Computed values

Formula  Symmetry  Theory  Remark  Largest spin moment on one atom [μB]  Largest orbital moment on one atom, in size [μB]
F3IMn2  Cm, No. 8  PBEsol+SOC  not the ground state  4.454  0.004